Computed values

Formula, Symmetry, Functional, Remark, ΔEf [eV atom⁻¹], measured
MgZnHf2O6, R3, DFT (PBEsol), -, -2.90, -
cubic lithium chloride, Pm-3m, r2SCAN+D3(BJ), -, -1.83, LiCl (Fm-3m): formation enthalpy = -408.7 kJ/mol (298.15 K)
SnSiSe4, F-43m, DFT (PBE), -, 0.23, -
tetragonal Cd2Rb5As3, I4/mmm, DFT (PBEsol), -, -0.17, -
Ir2Pt3PdSi3, Amm2, DFT (PBEsol), -, -0.52, -
trigonal gallium tantalate, P3121, DFT (PBEsol), doubtful: it includes the strain energy of another functional's geometry, -2.24, -
orthorhombic Al2LaNdSi2, Imm2, DFT (PBE), -, -0.58, -
orthorhombic SnTiSr2O6, Pmm2, SevenNet-l3i5 (machine-learned potential), -, -2.66, -
monoclinic Mn2CuAsSe4, Cm, DFT-LDA, doubtful: it includes the strain energy of another functional's geometry, -0.02, -
tetragonal ScLa2O2, I4/mmm, DFT (r2SCAN), "doubtful: a missing or small moment may come from starting with too little spin, or none", -2.22, -
monoclinic lutetium tantalate, C2, DFT (PBE), -, -3.15, -
antiperovskite InSc3C, -, PET-OMat-S (machine-learned potential), -, -0.70, -
Cd5S4Se, Cm, MACE-MPA-0 (machine-learned potential), -, -0.64, -
tetragonal Al2Ni4NbTi, P4/mmm, DFT (PBE), -, -0.53, -
hexagonal AlNaSiO4, P63, DFT (PBEsol), -, -2.78, "AlNaSiO4 (phase not stated): formation enthalpy = -2092.8 kJ/mol, or -3.0986 eV/atom (298 K)"
tetragonal Mn5CuO8, I-4m2, PBE+U, -, -1.86, -